First-principles data

Cr₂Rh₅ (001) [C2/c, #15], 16.9 Å film / PBEsol / surface energy γ 2.96 J/m^2
La2YO3 [P-3m1], (11-20) surface, 10.5 Å film / r²SCAN / surface energy γ 1.31 J/m^2
MgZrSn [P4/nmm], (100) surface, 10.2 Å film / PBEsol / surface energy γ 1.37 J/m^2
Au₂Ag₇Ga₂ (010) [C2/m, #12], 8.0 Å film / HSEsol (remark: doubtful: it includes the strain energy of another functional's geometry) / surface energy γ 1.22 J/m^2
NbO₂ (001) [P2₁/c, #14], 10.1 Å film / SevenNet-0 (machine-learned potential) / surface energy γ 0.98 J/m^2
NbRh₂Al (110) [P4/mmm, #123], 8.1 Å film / LDA (remark: doubtful: it includes the strain energy of another functional's geometry) / surface energy γ 2.69 J/m^2
Si7C [I-42m], (100) surface, 10.3 Å film / LDA (remark: doubtful: it includes the strain energy of another functional's geometry) / surface energy γ 1.82 J/m^2
MgBe₂Se₃ (010) [Cc, #9], 11.5 Å film / HSEsol (remark: doubtful: it includes the strain energy of another functional's geometry) / surface energy γ 0.54 J/m^2
FeCoPdNi (110) [P4mm, #99], 5.4 Å film / r²SCAN (remark: doubtful: it includes the strain energy of another functional's geometry) / surface energy γ 1.96 J/m^2
Ti5In4Al [P4/mmm], (101) surface, 11.6 Å film / r²SCAN / surface energy γ 1.69 J/m^2
MoAl₄ (100) [I4/m, #87], 16.4 Å film / SevenNet-0 (machine-learned potential) / surface energy γ 1.45 J/m^2
CoPtGe₄ (112̄0) [R3̄m, #166], 4.1 Å film / r²SCAN / surface energy γ 1.03 J/m^2
WMoCrC₃ (112̄0) [P3m1, #156], 4.3 Å film / r²SCAN / surface energy γ 3.63 J/m^2
Ti₃CoPd₂ (101) [P4/mmm, #123], 10.8 Å film / SOGGA (remark: doubtful: it includes the strain energy of another functional's geometry) / surface energy γ 2.53 J/m^2
In₃PSb₂ (112̄0) [P3̄m1, #164], 4.0 Å film / HSE06 (remark: doubtful: it includes the strain energy of another functional's geometry) / surface energy γ 0.21 J/m^2
Y₃Al (111) [Pm3̄m, #221], 5.4 Å film / r2SCAN+rVV10 (remark: doubtful: it includes the strain energy of another functional's geometry) / surface energy γ 1.16 J/m^2
CsBeCl₃ (110) [C2/m, #12], 14.0 Å film / HSE06 / surface energy γ 0.10 J/m^2
BeCdSSe (112̄0) [P3m1, #156], 17.1 Å film / PET-OMAD-S (machine-learned potential) / surface energy γ -0.03 J/m^2
Y₃RhIn₂Al₃ (101̄0) [P6̄2m, #189], 18.5 Å film / PET-MAD-S 1.6 (machine-learned potential) / surface energy γ 1.25 J/m^2
TlNbOF₄ (100) [C2, #5], 9.3 Å film / HSE06 (remark: doubtful: it includes the strain energy of another functional's geometry) / surface energy γ 0.09 J/m^2
ordered Mg₀.₅Zn₀.₅O (100) [Pna2₁, #33], 14.1 Å film / BEEF-vdW (remark: doubtful: it includes the strain energy of another functional's geometry) / surface energy γ 1.23 J/m^2
KBH₄ (100) [P4₂/nmc, #137], 7.0 Å film / SG4 / surface energy γ 0.20 J/m^2
WIr₂Ga (110) [P4/mmm, #123], 6.0 Å film / LDA (remark: doubtful: it includes the strain energy of another functional's geometry) / surface energy γ 3.21 J/m^2
CoPdNi₅ (112̄0) [R3m, #160], 6.3 Å film / PBEsol / surface energy γ 2.39 J/m^2
IrGaAl₄ (010) [I4₁/amd, #141], 8.4 Å film / PBEsol / surface energy γ 1.45 J/m^2
Pb₂CdSe₂Te (010) [Immm, #71], 6.1 Å film / MS-B86bl (remark: doubtful: it includes the strain energy of another functional's geometry) / surface energy γ 0.05 J/m^2
Fe₂NiAs (100) [I4̄, #82], 9.1 Å film / PET-OMat-S (machine-learned potential) / surface energy γ 1.34 J/m^2
RhZnSn (110) [F4̄3m, #216], 6.4 Å film / HISS (remark: doubtful: it includes the strain energy of another functional's geometry) / surface energy γ 1.17 J/m^2
MgPdGa (010) [Pnma, #62], 6.3 Å film / r²SCAN / surface energy γ 1.17 J/m^2
Hf2FeCu [P4/mmm], (110) surface, 8.8 Å film / HSE12 (remark: doubtful: it includes the strain energy of another functional's geometry) / surface energy γ 1.80 J/m^2
SrScHfPt2 [I-4m2], (100) surface, 9.1 Å film / PBEsol / surface energy γ 1.40 J/m^2
Ti₈C₃N₂ (110) [C2/m, #12], 10.2 Å film / PBEsol / surface energy γ 2.63 J/m^2